Ta2Se (space group P4/nmm) / SevenNet-l3i5 (machine-learned potential) (remark: doubtful: it includes the strain energy of another functional's geometry) / formation energy -0.43 eV/atom
Cd2Zn2Se3Te (space group Pm) / r2SCAN meta-GGA / lattice constant a 7.343 Å / lattice constant b 4.234 Å / lattice constant c 13.96 Å
YPd5Te (space group P4/mmm), Y_i^{0} defect, 28-site supercell / HSEsol / density of states within about 0.4 eV of the Fermi level 0.256 states/eV per atom
Y8Ru (space group P-62m), B_i^{0} defect, 27-site supercell / r2SCAN meta-GGA / density of states within about 0.4 eV of the Fermi level 1.152 states/eV per atom
TiNiAl2 (space group Cmcm) / DFT (PBEsol) / formation energy -0.52 eV/atom
gamma-Nb4N3 (space group I4/mmm) / r2SCAN+rVV10 / density of states within about 0.4 eV of the Fermi level 0.373 states/eV per atom
Bi2Se3 (space group R-3c) / r2SCAN meta-GGA / lattice constant a 7.430 Å / lattice constant c 19.75 Å
ScNiSn (space group F-43m), (110) surface, 4.3 Å film / DFT (PBEsol) / work function 3.81 eV
Mn2Ga2Sn (space group P-3m1), (10-10)-oriented surface, 11.3 Å thin film / r2SCAN meta-GGA / magnetic moment 1.42 μB/atom
B2 VTc / r2SCAN+SOC / density of states within about 0.2 eV of the Fermi level 0.343 states/eV per atom / mean Fermi velocity 6.200 10⁵ m/s
BaCaZnBi2 (space group Cmc2_1) / HSE06 hybrid DFT / volume 33.5 Å³/atom
Ag2Cu (space group P3m1), Pd substituting for Ag (site 6 of 6), 1 in 24 / r2SCAN meta-GGA / lattice constant a 2.824 Å / lattice constant c 20.08 Å / mean distance from the doped site to its 12 nearest neighbours 2.787 Å / change in volume per atom -0.462 %
Rb3OI (space group P6_3/mmc), V_O^{0} defect, 30-site supercell / DFT (PBEsol) (remark: doubtful: the moment doesn't fit the electron count, so bands are partly filled on this k-mesh) / net spin moment of the cell 0.750 μB / largest spin moment on one atom 0.009 μB
Au4Ag7Sb (space group C2/m), V_Ag^{0} defect (site 2 of 4), 36-site supercell / HSE06 hybrid DFT / density of states within about 0.4 eV of the Fermi level 0.221 states/eV per atom
LuTaO4 (space group P21/c), neutral Ta interstitial, 48-atom cell, from the pure elements / DFT (PBEsol) / formation energy 4.69 eV
Pt2Te3 (space group R-3m), Sb_Pt defect (next to 3 Pt and 3 Te), on 1 of 16 sublattice sites / MACE-MPA-0 (machine-learned potential) (remark: doubtful: it includes the strain energy of another functional's geometry) / substitution energy 0.93 eV
RhNi3Se8 (space group P-3m1), freestanding sheet, 1-layer / DFT-LDA / density of states within about 0.2 eV of the Fermi level 0.418 states/eV per atom
scheelite-type LiBiF4, (001)-oriented surface, 5.6 Å thin film / DFT-LDA / electron affinity 3.37 eV
Ti5Al3 (space group Fmmm) / EAM (force field) / bulk modulus 81 GPa
GdVO4 (space group I41/amd), Se substituting for O, 1 in 24 / B3LYP / calculated widest gap near the Fermi level 3.380 eV / calculated gap between filled and empty levels 3.380 eV / net spin moment of the cell 42 μB / largest spin moment on one atom 6.946 μB
LaYIn6 (space group P4/mmm), Tl substituting for In (next to 8 In, 2 La and 2 Y), 1 in 24 / HSE06 hybrid DFT / density of states within about 0.4 eV of the Fermi level 0.390 states/eV per atom
Pb3SnS3Se (space group R3m) / HSE06 hybrid DFT / formation energy -0.52 eV/atom
Ba3LaTi4O12 (space group P4/mmm) / HISS / density of states within about 0.4 eV of the Fermi level 0.170 states/eV per atom
Ca3LaAu4 (space group Im-3m), V_Au^{0} defect, 32-site supercell / r2SCAN+SOC / density of states within about 0.4 eV of the Fermi level 0.617 states/eV per atom
Ba2Hf3O8 (space group C2/m) / HSE06 hybrid DFT / lattice constant a 12.53 Å / lattice constant b 6.534 Å / lattice constant c 5.495 Å
Zr2TiVN4 (space group R3m), (11-20)-oriented surface, 6.2 Å thin film / HSE06 hybrid DFT (remark: doubtful: it includes the strain energy of another functional's geometry) / surface energy 2.46 J/m2
MgNb2Ir2 (space group P4/mbm) / OFR2 / density of states within about 0.2 eV of the Fermi level 0.667 states/eV per atom
Pd4Au4Ag (space group I4/mmm), (100)-oriented surface, 8.4 Å thin film / r2SCAN meta-GGA / work function 5.14 eV
TaFe2Al (space group P4/mmm), V_Ta^{0} defect, pure-element reservoirs, 32-atom supercell / r2SCAN+rVV10 / formation energy 4.79 eV
RuSn (space group Pm-3m), H_i^{0} defect, 32-site supercell / r2SCAN0 (remark: doubtful: the moment doesn't fit the electron count, so bands are partly filled on this k-mesh) / calculated gap between filled and empty levels 0.000 eV / net spin moment of the cell 1.5 μB / largest spin moment on one atom 0.252 μB
CaLa2Ru (space group C2/m), (100) surface, 6.3 Å film / r2SCAN+SOC / calculated band gap 0.00 eV
SnO2 (space group Pnma), (001)-oriented surface, 11.3 Å thin film / HSE06 hybrid DFT / ionization potential 9.32 eV [observed: SnO2 (P42/mnm): ionisation energy 7.9 eV]